{"compound": "an O vacancy with added 2 H near the interface of amorphous HfO2 on amorphous InGa3Zn2O8", "system": "0.2 Å into the amorphous HfO2 from interface 1", "method": "r2SCAN", "remark": "one site in one model; one charge is only metastable; the passivant doesn't stay bonded at the defect; the same calculation in HSE06 missed its lab check", "transition level above valence band of amorphous InGa3Zn2O8 (+4/+2) [eV]": 2.44}
{"compound": "O vacancy with 2 added H atoms near the amorphous Al2O3/amorphous InGa3Zn2O8 interface", "system": "0.4 Å into the a-Al2O3 from interface 2", "method": "HISS", "remark": "one site in one model; one charge is only metastable; includes a wider rearrangement of the stack; the same calculation in HSE06 missed its lab check", "transition level above valence band of amorphous InGa3Zn2O8 (+2/+1) [eV]": 6.71, "transition level above valence band of amorphous InGa3Zn2O8 (+2/0) [eV]": 4.13}